Calculated properties

## zinc-blende SnC
revPBE+SOC results
calculated lowest direct bandgap: 0.586 eV

## Sr2HfSnO6 (I4/m)
DFT (PBE) results
calculated lowest direct bandgap: 4.289 eV

## cubic CaZrO3 (Pm-3m), started as Cmmm
GW (G0W0@PBE) results
calculated lowest direct bandgap: 5.145 eV

## SnSSe (P-3m1, no. 164)
rev-vdW-DF2 results
calculated lowest direct bandgap: 0.771 eV